transition-state theory on optB88-vdW//r2SCAN+rVV10 gives the reaction Ru(acac)3 → C15H20O6Ru* + H* (by C-H scission; Ru(acac)3 = tris(acetylacetonato)ruthenium) at a full inhibitor layer of (dimethylamino)trimethylsilane (bound by SiMe3(NMe2) → SiC5H14N* + ½ H2; 1.9 per nm²) on bare ruthenium(0001) (1.57 nm² periodic slab, gas held at 10 Pa) (remark: not checked against measurements; an unconfirmed saddle; assumes that the H is carried off; the inhibitors move aside, over an unknown barrier; with estimated vibrations) a log₁₀ of the net reaction rate per surface site (s⁻¹) at 150 °C, side reactions ignored of -2.5, a log₁₀ of the net reaction rate per surface site (s⁻¹) at 250 °C, side reactions ignored of -3.3 and a log₁₀ of the net reaction rate per surface site (s⁻¹) at 350 °C, side reactions ignored of -3.8.
transition-state theory on optB88-vdW//r2SCAN+rVV10 predicts that the reaction [CHO2]* + Ru(tmm)(CO)3 → [CHO2]Ru(tmm)(CO)2* + CO (Ru(tmm)(CO)3 = tricarbonyl(trimethylenemethane)ruthenium) at a full inhibitor layer of HCOOH (bound by HCOOH → CHO2* + ½ H2; 6.7 per nm²) on bare Cu(111) (1.48 nm² cell, gas at 10 Pa) (remark: not checked against measurements; an unconfirmed saddle; with estimated vibrations) has a log₁₀ of the net reaction rate per surface site (s⁻¹) at 150 °C, side reactions ignored of -13.8, a log₁₀ of the net reaction rate per surface site (s⁻¹) at 250 °C, side reactions ignored of -11.4 and a log₁₀ of the net reaction rate per surface site (s⁻¹) at 350 °C, side reactions ignored of -9.7.
transition-state theory on optB88-vdW//r2SCAN+rVV10 gives the reaction Mo(CO)6 → Mo(CO)6* (between the inhibitors) at a full inhibitor layer of 2,2,6,6-tetramethyl-3,5-heptanedione (enol) (bound by Hthd → C11H19O2* + ½ H2; 1.3 per nm²) on bare molybdenum(110) (1.54 nm² periodic slab, gas held at 10 Pa) (remark: not checked against measurements; from a constrained structure, not a true saddle; the top may be a constrained point on the way into the layer; with estimated vibrations) a log₁₀ of the net reaction rate per surface site (s⁻¹) at 150 °C, side reactions ignored of 3.0, a log₁₀ of the net reaction rate per surface site (s⁻¹) at 250 °C, side reactions ignored of 1.8 and a log₁₀ of the net reaction rate per surface site (s⁻¹) at 350 °C, side reactions ignored of 1.0.
transition-state theory on optB88-vdW//r2SCAN+rVV10 predicts that the reaction [C4H9S]* + MoCl5 → Cl* + [C4H9S]MoCl4 at a full inhibitor layer of butanethiol (bound by BuSH → C4H9S* + ½ H2; 6.1 per nm²) on bare W(110) (1.48 nm² cell, gas at 10 Pa) (remark: not checked against measurements; each molecule is taken to wait as the bound ion; from a constrained structure, not a true saddle; other bonds change too; the adsorbed precursor is ionized, so this holds only at about one per cell; the separated products may be too high; the top may be a constrained point on the way into the layer; with estimated vibrations) has a log₁₀ of the net reaction rate per surface site (s⁻¹) at 250 °C, side reactions ignored of -21.9, a log₁₀ of the net reaction rate per surface site (s⁻¹) at 400 °C, side reactions ignored of -16.9 and a log₁₀ of the net reaction rate per surface site (s⁻¹) at 550 °C, side reactions ignored of -14.0.
transition-state theory on rev-vdW-DF2//r2SCAN+rVV10 gives the reaction MoCl5 → MoCl4* + Cl* at a full inhibitor layer of bis(dimethylamino)dimethylsilane (bound by SiMe2(NMe2)2 + H* → SiC4H12N* + C2H7N; 1.7 per nm²), less one molecule per cell, on amorphous HfO2 with 6.7 OH per nm² (1.19 nm² cell, gas at 10 Pa) (remark: not checked against measurements; from a constrained structure, not a true saddle; in the adsorbed product the ligand only bridges to the surface; its electronic state is in doubt; no saddle was found; one patch of a glass that a learned potential made; the product can fall back, so it assumes a further step that takes 1 s; with estimated vibrations) a log₁₀ of the net reaction rate per surface site (s⁻¹) at 250 °C, side reactions ignored of 2.3 and a log₁₀ of the net reaction rate per surface site (s⁻¹) at 400 °C, side reactions ignored of -1.3.
transition-state theory on rev-vdW-DF2//r2SCAN+rVV10 gives the reaction O-H* + InCp → O-In* + CpH (InCp = (cyclopentadienyl)indium) at a full inhibitor layer of (dimethylamino)trimethylsilane (bound by SiMe3(NMe2) + H* → SiC3H9* + C2H7N; 2.7 per nm²) on amorphous Al2O3 surface bearing 7.2 OH groups per nm² (1.11 nm² periodic slab, gas held at 10 Pa) (remark: not checked against measurements; one patch of a glass that a learned potential made; the slab has a lower form; with estimated vibrations) a log₁₀ of the net reaction rate per surface site (s⁻¹) at 150 °C, side reactions ignored of -5.0, a log₁₀ of the net reaction rate per surface site (s⁻¹) at 250 °C, side reactions ignored of -4.0 and a log₁₀ of the net reaction rate per surface site (s⁻¹) at 350 °C, side reactions ignored of -3.3.
transition-state theory on rev-vdW-DF2//r2SCAN+rVV10 predicts that the reaction [CH3O]* + Ru(tmm)(CO)3 → [CH3O]Ru(tmm)(CO)2* + CO (Ru(tmm)(CO)3 = tricarbonyl(trimethylenemethane)ruthenium) at a full inhibitor layer of trimethoxy(phenyl)silane (bound by SiPh(OMe)3 → SiC8H11O2* + CH3O*; 1.1 per nm²) on clean TiN(100) surface (1.78 nm² periodic slab, gas held at 10 Pa) (remark: not checked against measurements; from a constrained structure, not a true saddle; with estimated vibrations) has a log₁₀ of the net reaction rate per surface site (s⁻¹) at 150 °C, side reactions ignored of -18.3, a log₁₀ of the net reaction rate per surface site (s⁻¹) at 250 °C, side reactions ignored of -15.3 and a log₁₀ of the net reaction rate per surface site (s⁻¹) at 350 °C, side reactions ignored of -13.3.
transition-state theory on optB88-vdW//r2SCAN+rVV10 gives the reaction Mo(NtBu)2(NMe2)2 → Mo(NtBu)(NMe2)2* + NtBu* (Mo(NtBu)2(NMe2)2 = bis(tert-butylimido)bis(dimethylamido)molybdenum) on bare Co(0001) (1.47 nm² cell, gas at 10 Pa) (remark: r2SCAN+rVV10 missed its lab check on sticking probabilities; a higher saddle may lie on the way) a log₁₀ of the net reaction rate per surface site (s⁻¹) at 150 °C, side reactions ignored of 4.2, a log₁₀ of the net reaction rate per surface site (s⁻¹) at 250 °C, side reactions ignored of 4.1, a log₁₀ of the net reaction rate per surface site (s⁻¹) at 350 °C, side reactions ignored of 4.1 and a log₁₀ of the net reaction rate per surface site (s⁻¹) at 450 °C, side reactions ignored of 4.0.
transition-state theory on HSE06-D3(BJ)//r2SCAN+rVV10 gives the reaction [C4H9S]* + MoCl5 → Cl* + [C4H9S]MoCl4 at a full inhibitor layer of butanethiol (bound by BuSH + NH2* → C4H9S* + NH3; 3.4 per nm²) on silicon (100)-(2×1) surface in which every dimer carries one NH2 group and one hydrogen atom (NH2 always on the same side of the row) (1.18 nm² periodic slab, gas held at 10 Pa) (remark: not checked against measurements; its electronic state is in doubt; with estimated vibrations) a log₁₀ of the net reaction rate per surface site (s⁻¹) at 250 °C, side reactions ignored of -6.7, a log₁₀ of the net reaction rate per surface site (s⁻¹) at 400 °C, side reactions ignored of -5.7 and a log₁₀ of the net reaction rate per surface site (s⁻¹) at 550 °C, side reactions ignored of -5.0.
transition-state theory on rev-vdW-DF2//r2SCAN+rVV10 gives the reaction Hf(NO3)4 → HfN2O7* + NO2* + NO3* (in which further bonds part too) on clean distorted cubic-phase TaN(100) (1.54 nm² periodic slab, gas held at 10 Pa) (remark: this method missed its lab check on sticking probabilities; a lower, reacted state exists; a structure isn't fully relaxed; an upper limit; its electronic state is in doubt; no saddle was found; other bonds change too; the ideal slab's distortion is peculiar to this cell) a log₁₀ of the net reaction rate per surface site (s⁻¹) at 150 °C, side reactions ignored of 4.1, a log₁₀ of the net reaction rate per surface site (s⁻¹) at 250 °C, side reactions ignored of 4.0, a log₁₀ of the net reaction rate per surface site (s⁻¹) at 350 °C, side reactions ignored of 4.0 and a log₁₀ of the net reaction rate per surface site (s⁻¹) at 450 °C, side reactions ignored of 4.0.
transition-state theory on optB88-vdW//r2SCAN+rVV10 predicts that the reaction Ru(PhEt)(Et-chd) → Ru(PhEt)* + Et-chd (Ru(PhEt)(Et-chd) = (1-ethyl-1,4-cyclohexadiene)(ethylbenzene)ruthenium) on F-terminated amorphous SiO2 (4.1 F nm⁻²) (1.45 nm² periodic slab, gas held at 10 Pa) (remark: r2SCAN+rVV10 missed its lab check on sticking probabilities; a higher saddle may lie on the way; a lower path may exist; a structure isn't fully relaxed; an unconfirmed saddle; an upper limit; crowded by its periodic images; one patch of a glass that a learned potential made; the slab has a lower form) has a log₁₀ of the net reaction rate per surface site (s⁻¹) at 150 °C, side reactions ignored of -26.0, a log₁₀ of the net reaction rate per surface site (s⁻¹) at 250 °C, side reactions ignored of -20.0, a log₁₀ of the net reaction rate per surface site (s⁻¹) at 350 °C, side reactions ignored of -15.9 and a log₁₀ of the net reaction rate per surface site (s⁻¹) at 450 °C, side reactions ignored of -13.0.
transition-state theory on HSE06-D3(BJ)//r2SCAN+rVV10 predicts that the reaction Ru(chd)(CO)2* + H2 → Ru(chd)(CO)(H2)* + CO on β-Si3N4(0001) with 6.0 OH and 6.0 NH per nm², carrying the product of Ru(chd)(CO)3 → Ru(chd)(CO)2* + CO (1.50 nm² cell, gas at 10 Pa) (remark: not checked against measurements; the reference surface relaxed to a lower form; the slab has a lower form; with estimated vibrations) has a log₁₀ of the net reaction rate per surface site (s⁻¹) at 150 °C, side reactions ignored of -16.0, a log₁₀ of the net reaction rate per surface site (s⁻¹) at 250 °C, side reactions ignored of -12.3, a log₁₀ of the net reaction rate per surface site (s⁻¹) at 350 °C, side reactions ignored of -9.8 and a log₁₀ of the net reaction rate per surface site (s⁻¹) at 450 °C, side reactions ignored of -8.0.
transition-state theory on r2SCAN+rVV10 predicts that the reaction O-[C3H9Si]* + HfCl4 → O-HfCl3* + [C3H9Si]Cl at a full inhibitor layer of (dimethylamino)trimethylsilane (bound by SiMe3(NMe2) + H* → SiC3H9* + C2H7N; 2.8 per nm²), less one molecule per cell, on hydroxylated (0001) surface of wurtzite ZnO with 5.6 bridging OH groups per nm² (1.44 nm² periodic slab, gas held at 10 Pa) (remark: not checked against measurements; an unconfirmed saddle; other bonds change too; the polar slab has an unscreened field; with estimated vibrations) has a log₁₀ of the net reaction rate per surface site (s⁻¹) at 150 °C, side reactions ignored of -15.4, a log₁₀ of the net reaction rate per surface site (s⁻¹) at 250 °C, side reactions ignored of -10.0 and a log₁₀ of the net reaction rate per surface site (s⁻¹) at 350 °C, side reactions ignored of -6.2.